DFT results

## non-crystalline In-Ga oxide of metal composition In:Ga = 1:5, Ga atom (neighbours O at 1.82, 1.84 and 1.88 Å; H at 1.59 Å; nearest metal Ga at 2.87 Å; 1.59 Å from the defect) at an O vacancy holding two H (charge +2; as one H on metal and a hydroxyl; the missing O was bonded to 3 Ga; nearest metals Ga at 1.8 Å, Ga at 2.1 Å, Ga at 2.1 Å, Ga at 3.1 Å and Ga at 3.6 Å)
DFT-r2SCAN results
remark: not checked against measurements; a learned potential made the glass; without the cell's charged background, about 0.2 eV higher per unit of positive charge; with the core hole its sign may differ
Ga 1s binding energy shift without final-state effects, relative to the Ga average in the defect-free film: 0.20 eV
initial-state Ga 1s core-level shift (CLS) from the same atom's binding energy in the pristine structure: 0.15 eV

## amorphous In-Ga-Zn-O (In:Ga:Zn = 2:3:1), Ga atom (bonded to 4 O; 3.21 Å from the defect) at interstitial H (charge +1; as a hydroxyl; nearest metals Ga at 2.4 Å, Ga at 2.5 Å, Ga at 3.2 Å, Ga at 3.2 Å and In at 3.5 Å)
DFT-r2SCAN results
remark: not checked against measurements; a learned potential made the glass; includes a lasting rearrangement of the glass; without the cell's charged background, about 0.2 eV higher per unit of positive charge; with the core hole its sign may differ
Ga 1s binding energy shift without final-state effects, relative to the Ga average in the defect-free film: -0.27 eV
initial-state Ga 1s core-level shift (CLS) from the same atom's binding energy in the pristine structure: 0.06 eV

## amorphous In-Ga oxide (In:Ga = 1:2), Ga atom (bonded to 6 O; 3.77 Å from the defect) at an O vacancy holding one H (charge +1; as H on metal; the missing O was bonded to 1 In and 2 Ga; nearest metals Ga at 1.8 Å, Ga at 1.9 Å, In at 2.1 Å, Ga at 3.0 Å and Ga at 3.3 Å)
DFT-r2SCAN results
remark: not checked against measurements; a learned potential made the glass; without the cell's charged background, about 0.2 eV higher per unit of positive charge; with the core hole its sign may differ
Ga 1s binding energy shift without final-state effects, relative to the Ga average in the defect-free film: -0.01 eV
initial-state Ga 1s core-level shift (CLS) from the same atom's binding energy in the pristine structure: 0.16 eV

## amorphous In-Ga-Zn-O (In:Ga:Zn = 1:2:1), Ga atom (bonded to 4 O; 3.11 Å from the defect) (the lower in shift of 2 such) at interstitial H (charge -1; as H on metal; nearest metals In at 1.7 Å, Ga at 2.5 Å, Ga at 3.1 Å, Ga at 3.1 Å and In at 3.2 Å)
DFT-r2SCAN results
remark: not checked against measurements; a learned potential made the glass; usually not the lowest form at this charge; without the cell's charged background, about 0.2 eV higher per unit of positive charge; with the core hole its sign may differ
Ga 1s binding energy shift without final-state effects, relative to the Ga average in the defect-free film: -0.08 eV
initial-state Ga 1s core-level shift (CLS) from the same atom's binding energy in the pristine structure: -0.01 eV